Computed values

Q: What does r2SCAN+rVV10 give for NO adsorbate on a hydroxylated In<sub>2</sub>O<sub>3</sub>(111) surface (bixbyite structure) with a bridging OH coverage of 3.4 per nm² (associative (non-dissociative) adsorption at 0.56 nm⁻²)?
A: The net Bader charge on the adsorbate is -0.06 e, the vacuum level shift on adsorption is 0.00 eV and the magnitude of the adsorbate's Hirshfeld spin moment is 0.91 μB.

Q: What does RPBE on r2SCAN+rVV10 geometries give for a shorted capacitor of polar (Pca21) Hf0.5Zr0.5O2 (001) between TiC(110) electrodes (8 cation planes thick, ordered alloy, rock-salt TiC strained to fit the film, single domain, polarization counted from cubic fluorite) (remark: not checked against measurements; an electrode reconstructed; an interface reacted)?
A: The out-of-plane electric field in the film (negative if it opposes the polarization) is -2.9 MV/cm.

Task: estimate the HSE06-D3(BJ)//r2SCAN+rVV10 with a ωB97M-V cluster correction result for the reaction NH2* → NH* + H* (decomposition of an adsorbed fragment; the group's H moves to a surface C atom that is bonded to its site) at two bonded surface atoms (C-NH2 and bare C) on otherwise H-terminated (110) face of diamond (lateral cell size 1.07 nm²) (remark: r2SCAN+rVV10 missed its lab check on barriers).
Answer: activation barrier 1.84 eV and reverse barrier 1.87 eV

Q: What does HSE06 give for substitutional B at the Σ5 (210)[001] symmetric tilt grain boundary in diamond-structure Si (defect charge 0, 1 atom per 0.99 nm² of GB plane) (remark: not checked against measurements; a carrier is delocalized, so it depends on the cell's size)?
A: The segregation energy from a substitutional site in bulk Si (negative if bound) (most stable site) is -0.16 eV.

Task: estimate the PBEsol + Landauer transport result for S at the Σ9 (114)[1-10] symmetric tilt grain boundary in bcc W (interstitial, 2.35 solute atoms per nm²) (remark: the same calculation in r2SCAN missed its lab check on pure metals' clean boundaries; may not be converged).
Answer: specific resistance added to the clean boundary's 0.24 fΩ m², specific resistance 1.46 fΩ m², mean electron reflection probability 58.2 % and Landauer conductance per area 0.3982 ×10¹⁵ S/m²

Q: What does PBE0-D3(BJ)//ωB97X-D3(BJ) give for the entrance complex for the MoCl<sub>3</sub> + SiCl<sub>4</sub> abstraction channel of the gas-phase MoCl<sub>4</sub> + SiCl<sub>3</sub> reaction (multiplicity = 4) (remark: not checked against measurements)?
A: The enthalpy at 298 K relative to the separated reactants is -49.8 kJ/mol.

Q: What does RPBE on rescaled r2SCAN geometries give for a single B atom inserted into amorphous Ta<sub>4</sub>N<sub>5</sub> (in one cell, at the most stable site, with nearby atoms N 1.44, N 1.44, N 1.47, Ta 2.55, Ta 2.56, Ta 2.77, Ta 2.85, Ta 3.01 Å away, without zero-point energy) (remark: not checked against measurements; a most stable site has a host atom moved to another place, and a lower one may have been missed; a learned potential made the glass)?
A: The solution energy at the most stable site (per atom, from α-rhombohedral B) is -0.42 eV.

Task: estimate the HSE06 result for V_In near the interface of Al<sub>2</sub>O<sub>3</sub> with cation-terminated In<sub>0.5</sub>Ga<sub>0.5</sub>As(001) (3.3 Å into the In0.5Ga0.5As from interface 2, the lower cation-terminated (001) face of In0.5Ga0.5As against Al2O3, at a site bonded to 4 As, Fermi level at the VBM of In0.5Ga0.5As, against tetragonal In) (remark: one site in one model; the defect moves or rebonds away from this site; a hybrid's energy for a metal is a doubtful reference; not checked against measurements).
Answer: formation energy (charge +2) 2.44 eV and formation energy (charge +1) 2.03 eV

Task: estimate the PBEsol on r2SCAN geometries result for Nb diffusion by exchange with a vacancy in hexagonal Ti<sub>2</sub>AlN (P6<sub>3</sub>/mmc) (replacing aluminum, with an aluminum-site vacancy as its partner) (remark: not checked against measurements; activation energies built on it missed their lab check).
Answer: migration barrier (within the (001) plane) 0.90 eV and top of the highest hop in which the guest moves (above the lowest guest-vacancy pair) 0.71 eV

Q: What does r²SCAN give for an O atom (bonded to 2 Ga and 1 Zn; 2.45 Å from the defect) at an O vacancy holding one H (charge +1; as H on metal; the missing O was bonded to 2 Ga and 1 Zn; nearest metals Ga at 1.7 Å, Zn at 2.0 Å, Ga at 2.5 Å, Ga at 2.8 Å and Ga at 3.2 Å) in amorphous Ga-Zn oxide (Ga:Zn = 5:1) (remark: not checked against measurements; a learned potential made the glass; without the cell's charged background, about 0.2 eV higher per unit of positive charge; with the core hole its sign may differ)?
A: The initial-state O 1s binding-energy shift (relative to its element's mean in the defect-free film) is 0.08 eV and the initial-state O 1s binding-energy shift (relative to the same atom without the defect) is 0.37 eV.

Task: estimate the r2SCAN+rVV10//rev-vdW-DF2 result for the elementary step CH<sub>3</sub>OH(ad) → CH<sub>3</sub>O(ad) + H(ad) on acac-modified Mo(110) (ligand density 2.3 nm⁻²) (1.75 nm² cell, acac: acetylacetonate) (remark: not checked against measurements; the layer has a lower arrangement that the search missed).
Answer: reaction energy (each species adsorbed separately) -1.54 eV

Task: estimate the HSE06 result for substitutional P on the In site near the interface of In<sub>0.5</sub>Ga<sub>0.5</sub>As grown pseudomorphically on InP(001) (3.8 Å from the interface 1 plane, in InP, coordinated to 4 P) (remark: one site in one model).
Answer: net spin moment (charge state 0) 0.00 μB, length of the P atom's shortest bond, to P (charge state 0) 2.281 Å and intrinsic atomic orbital (IAO) charge of the P atom (charge state 0) 0.17 e